DFT results

ordered AlAs₀.₆Sb₀.₄ (space group Cm), silicon at the arsenic position (site 1 of 2), 1 out of 15; hybrid DFT (HSE06); calculated maximum bandgap in the neighbourhood of the Fermi energy: 1.138 eV; calculated energy separation between the highest filled and lowest empty states: 0.000 eV